formula, symmetry, system, theory, remark, result
gaseous SiCl2(py)⁻, -, "doublet, anion of: dichloro(pyridine)silicon", ωB97X-D3(BJ), -, Hirshfeld charge on Si 0.03 e; Hirshfeld atomic charge of each Cl -0.30 e; Hirshfeld charge on the pyridine ligand -0.43 e; integrated spin density on the Si atom (Hirshfeld partitioning) 0.03; Hirshfeld spin population per Cl atom 0.01; Hirshfeld spin population on the pyridine ligand 0.96
amorphous TiO2 with 4.1 OH per nm², -, "MoO2Cl2 adsorbed on a full inhibitor layer of ethanol (bound by EtOH + OH* → C2H5O* + H2O; 4.1 per nm²), less one molecule per cell,, 1.46 nm² cell", transition-state theory on r²SCAN+rVV10, not checked against measurements; one patch of a glass that a learned potential made; with estimated vibrations, "Arrhenius activation energy for molecular desorption (400 °C) 1.48 eV; log10 of the prefactor of molecular desorption in s⁻¹ at 400 °C 17.9; 250 °C rate constant for desorption as the intact molecule, as log10(k/s⁻¹) 3.6; 400 °C rate constant for desorption as the intact molecule, as log10(k/s⁻¹) 6.8; 550 °C rate constant for desorption as the intact molecule, as log10(k/s⁻¹) 8.8"
amorphous In-Ga-Zn oxide (In:Ga:Zn = 5:1:6), -, "O atom (bonded to 3 In and 1 Zn; 2.50 Å from the defect) at an O vacancy holding two H (charge 0; as two H on metals; the missing O was bonded to 1 In and 3 Zn; nearest metals Zn at 1.9 Å, Zn at 1.9 Å, In at 2.1 Å, Zn at 2.2 Å and In at 3.6 Å)", DFT (r2SCAN), not checked against measurements; a learned potential made the glass; with the core hole its sign may differ, initial-state O 1s core-level shift (CLS) from the mean O binding energy in the defect-free film -0.07 eV; initial-state ΔBE(O 1s) vs. the same atom without the defect -0.21 eV
amorphous SiO2 with 4.1 OH per nm², -, "reaction [CHO2]* + Mo(CO)6 → [CHO2]Mo(CO)5* + CO at a full inhibitor layer of HCOOH (bound by HCOOH + OH* → CHO2* + H2O; 4.1 per nm²), less one molecule per cell,, 1.45 nm² cell, gas at 10 Pa", transition-state theory on ωB97M-V//r²SCAN+rVV10, not checked against measurements; one patch of a glass that a learned potential made; the slab has a lower form; with estimated vibrations, activation energy from the local Arrhenius slope for gaseous product desorption at 250 °C 0.07 eV; log10 of the first-order rate constant for desorption of the gaseous product in s⁻¹ at 250 °C 12.9
vacuum-separated HfO₂ (-111) slab containing 5 cation layers and constructed from the monoclinic structure (space group P21/c), -, after adsorption of 3 NH₃ per 44 Å² on each of the two surfaces, r²SCAN+rVV10, not checked against measurements, "layer-averaged cation Bader charge (cation layer 1 from the surface, mean of top and bottom) 2.64 e; layer-averaged cation Bader charge (cation layer 2 from the surface, mean of top and bottom) 2.65 e; layer-averaged cation Bader charge (cation layer 3 from the surface, mean of top and bottom) 2.65 e"
C, Fd-3m, "(111) coherent twin boundary, at a hole carrier density nh of 10×10^20 cm^-3", HSE06 on r²SCAN geometries, not checked against measurements; the cell has little or no gap, fault energy per unit area 132 mJ/m²
"the aqueous conversion of [Zr(C3H4O3)(OH)2(H2O)3] (distorted pentagonal bipyramidal, singlet, ligand bound by 1 alcohol O and 1 carboxyl O) to [Zr(C3H4O3)(OH)2(H2O)2] (octahedral, singlet, ligand bound by 1 alcohol O and 1 carboxyl O)", -, "balanced by liquid water; ligand, in any protonation state: L-lactate", LC-ωPBE-D3(BJ)/SMD//B3LYP-D4 with no outer waters, not checked against measurements, standard Gibbs energy change at 25 °C -15.6 kJ/mol
aqueous cleavage of the Si-O bond of Si(CH3)2-O in the ring Si(CH3)2O(SiH2O)2 (a cluster model of a low-k organosilicate) by HF, -, "3 additional explicit water molecules, 1 M etchant, associative mechanism", ωB97M-V/SMD//B3LYP-D4, "this method missed its lab check; in ωB97M-V/SMD it lies below a neighboring minimum, so is no barrier from that side", "ΔG_TS1 vs. isolated reactants (Si–F bond making plus 2 H transfers, T = 25 °C) 82.4 kJ/mol; ΔG(separated reactants → TS2) for Si–O bond cleavage with 2 transfers of H at 25 °C 87.0 kJ/mol"
m-phase HfO₂(001) on an amorphous SiO₂ layer, -, Hf atom (bonded to 6 O at 2.03 to 2.25 Å and 1 H at 2.04 Å; bonded to the added H; 1.0 Å into the monoclinic HfO2 from the interface) at an O vacancy with added 2 H (charge 0; 0.3 Å into the amorphous SiO2 from the interface) in a stack, hybrid DFT (HSE06), one small model of the interface; atoms move off their sites, q_IAO(Hf) in the ground state 1.56 e
alpha-MoSi₂, I4/mmm, manganese-on-molybdenum substitution, RPBE, not checked against measurements, "minimum principal component of the elastic dipole tensor (positive = expansive) -8.6 eV; P2, elastic dipole tensor eigenvalue with P1 ≤ P2 ≤ P3 (positive for expansion) -5.0 eV; largest eigenvalue of the defect force-dipole tensor (positive when the defect expands the lattice) -5.0 eV"
electron-impact cracking of SOBr gas to SO⁺ + Br + 2e⁻, -, -, CCSD(T)//ωB97X-D3(BJ), not checked against measurements, thermodynamic energy threshold E_thr at 0 K 11.97 eV
Hf(MeCp)(NH2) adsorbed on Hf/N-terminated HfN(100), -, -, rev-vdW-DF2, the program warned about an electronic state, "shortest Hf-N distance (adsorbate Hf, surface N) 2.11 Å; d_min(Hf_ads-Hf_surf) 3.14 Å; shortest C-Hf distance (adsorbate C, surface Hf) 2.78 Å; shortest N-Hf distance (adsorbate N, surface Hf) 2.30 Å; longest hafnium-carbon bond length in the adsorbate 2.55 Å; longest C-C bond length in the adsorbate 1.50 Å"
sublimation Ga2(C5H10N)2H4(s) → Ga2(C5H10N)2H4(g) (C5H10N has SMILES C1CC[N-]CC1), -, P21/c molecular crystal with 2 formula units in the primitive unit cell, r²SCAN-D4//rev-vdW-DF2, the same calculation in rev-vdW-DF2 missed its lab check on differences between like compounds, sublimation energy excluding zero-point and thermal contributions 96.1 kJ/mol; enthalpy of sublimation at 298 K 91.6 kJ/mol; dispersion component (D4) of the static energy of sublimation 64.5 kJ/mol
gas-phase reaction BiH2(CF3) → BiH + CHF3, -, -, CCSD(T)//PBE0-D3(BJ), not checked against measurements; spin-orbit coupling is treated only roughly, ΔrH(298 K) -39.4 kJ/mol
InGaZnO₄ in the amorphous state, -, "Zn atom (bonded to 4 O; 3.97 Å from the defect) at an O vacancy (charge +2; the missing O was bonded to 2 In and 1 Zn; nearest metals In at 2.2 Å, Ga at 2.4 Å, Zn at 2.7 Å, Ga at 3.0 Å and In at 3.0 Å)", DFT (r2SCAN), "not checked against measurements; a learned potential made the glass; without the cell's charged background, about 0.2 eV higher per unit of positive charge; with the core hole its sign may differ", initial-state Zn 1s core-level shift (CLS) from the mean Zn binding energy in the defect-free film 0.09 eV; initial-state ΔBE(Zn 1s) vs. the same atom without the defect 0.04 eV
Si–O bond cleavage in SiF₃-OB(OH)₂ (a borosilicate glass cluster model) by HF in aqueous solution, -, "3 additional explicit water molecules, 1 M etchant, associative mechanism", ωB97M-V/SMD//B3LYP-D4, "this method missed its lab check; in ωB97M-V/SMD it lies below a neighboring minimum, so is no barrier from that side", Gibbs energy ΔG of transition state 3 (hydrogen transfer step) with respect to infinitely separated reactants at 25 °C -1.2 kJ/mol
Ta₃Bi₂S₆, P6₃/mcm, relaxed using the r2SCAN functional, HSE06 + Boltzmann transport with a constant mean free path, the same calculation in r2SCAN missed its lab check, ordinary Hall effect (OHE) coefficient in a weak a-axis magnetic field at 295 K (negative for electrons) 9.41 ×10⁻¹⁰ m³/C; initial slope dρ_H/dB of the ordinary Hall resistivity at 295 K for B ∥ c (negative if electron-like) 26.9 ×10⁻¹⁰ m³/C; directionally averaged low-field Hall coefficient R0 at T = 295 K 15.2 ×10⁻¹⁰ m³/C
gas-phase dissociative ionization e⁻ + mmp → CH3OCH2C(CH3)2⁺ + O + 2 e⁻, -, parent molecule: 1-methoxy-2-methyl-2-propoxyl radical, CCSD(T)//ωB97X-D3(BJ), not checked against measurements, thermodynamic energy threshold E_thr at 0 K 10.66 eV
GaN (P63mc) with Si on 1.39% of the Ga sites (6.1×10²⁰ cm⁻³), -, "periodic array of neutral dopants, at the undoped r2SCAN lattice, no spin-orbit coupling", LAK on r²SCAN geometries, not checked against measurements, dopant-induced energy shift of the lowest-lying state split from the valence-band edge -0.356 eV; lowest-sublevel spectral weight of the split valence band edge Ev 9 %; doping-induced shift of the second-lowest VBM-derived level -0.002 eV; SW of the 2nd-lowest VBM sublevel 89 %
solid Al(C17H32N3)(Me)2 (C17H32N3 has SMILES CCN(CC)C(=NC1CCCCC1)[N-]C1CCCCC1), -, C2/c molecular crystal with 2 formula units in the primitive unit cell, r²SCAN+rVV10//rev-vdW-DF2, the same calculation in rev-vdW-DF2 missed its lab check on differences between like compounds, sublimation energy excluding zero-point and thermal contributions 144.1 kJ/mol; enthalpy of sublimation at 298 K 140.8 kJ/mol
adsorbed CH₃CH₂CH₂ on Al/Sc-terminated Al₃Sc(111), -, -, RPBE//rev-vdW-DF2, the same calculation in rev-vdW-DF2 missed its lab check, ΔE_form (ref. CH₄(g) and H₂(g)) 2.45 eV
"intermediate in the aqueous oxidation of the Si-H bond of Si-H at a corner of a ten-atom cage cut from silicon and capped with H, as on a (111) face (a cluster model of silicon) by HO2⁻", -, "3 further explicit waters, etchant at 1 mol/L, multistep oxidation; at this point: adduct", B3LYP-D4/C-PCM, -, Si–H_LG distance (LG: leaving group) 1.498 Å; internuclear separation R(Si–O) of the new bond 1.863 Å; entering group–reaction centre–leaving group bond angle 92 deg
PtSi, Pnma, "free-standing wire, 0.64 nm across and running along [100],, 12-atom Pt₆Si₆ repeat unit", DFT (r2SCAN), partly reconstructed from the ideal cut, "mean change in bond length after relaxation, relative to the as-cut structure -3.1 %; maximum internuclear distance across the wire 5.0 Å"
initially bare MgO(100) surface at HBr coverage of 0.7 nm⁻², -, 1.41 nm² surface cell, r²SCAN+rVV10, from a provisional projection, "arithmetic mean of the Br-Mg ICOHP over added Br atoms bonded to 1 Mg -1.12 eV; mean ICOBI per Br–Mg bond, added Br with 1 Mg neighbours 0.16"